Simulation summary

We ran DFT-HSE06 on the (001) surface of BaIrIn2 in Cmcm (8.1 Å film) (remark: doubtful: it includes the strain energy of another functional's geometry) and found that its surface energy is 0.78 J/m^2.
We ran PET-MAD-S 1.6 (machine-learned potential) on the (100) surface of BaAsF in Cmcm (8.9 Å film) and found that its surface energy is 0.71 J/m^2.
When Sn at the Bi position (Sn<sub>Bi</sub>) in a sheet of BiSb<sub>3</sub>S<sub>3</sub>Te<sub>3</sub> (on 1 of 4 sublattice sites) is calculated with MS0 (remark: doubtful), the net μ<sub>spin</sub> per cell is 0.500 μ_B and the maximum site-projected spin moment is 0.088 μ_B.
When a neutral Sb-on-Cu antisite (Sb<sub>Cu</sub>) (site 1 of 11) in copper antimonide (Cu<sub>11</sub>Sb<sub>3</sub>) in No. 6 (28-site supercell) is calculated with vdW-DF2, the density of states within about 0.4 eV of the Fermi energy is 0.239 states/eV per atom.
We ran DFT (LDA) on ordered Cs<sub>0.5</sub>Li<sub>0.5</sub>Br in No. 71 and found that its mean atomic volume is 30.9 Å³/atom.
When the (110) surface of FePdNi4 in C2/m (12.8 Å film) is calculated with DFT-r2SCAN, the density of states within about 0.2 eV of the Fermi energy is 0.787 states/eV per atom, the DOS spin polarization near E<sub>F</sub> is -64.66 % and the maximum site-projected spin moment is 3.279 μ_B.
We ran DFT (LDA) on calcium ruthenium oxide (CaRu<sub>2</sub>O<sub>6</sub>) in No. 162 (remark: doubtful: it includes the strain energy of another functional's geometry) and found that its E<sub>f</sub> is -1.86 eV/atom.
When a (311) slab of Rh-Co compound RhCo<sub>3</sub> in No. 221 (4.3-Å-thick slab) is calculated with DFT-r2SCAN, the density of states within about 0.2 eV of the Fermi energy is 0.843 states/eV per atom, the DOS spin polarization near E<sub>F</sub> is -72.53 % and the maximum site-projected spin moment is 2.192 μ_B.